Simulation summary

Ni3NaO6 [Cm] / r²SCAN+U / calculated least direct gap 0.84 eV
ZnSrF4 [I41/a] / r²SCAN+rVV10 / calculated least direct gap 5.90 eV
ErLaCl6 [P-3] / HSE06 (remark: 4f levels left out) / calculated least direct gap 5.57 eV
CdCuI3 [P-31m] / r²SCAN+rVV10 / calculated least direct gap 1.79 eV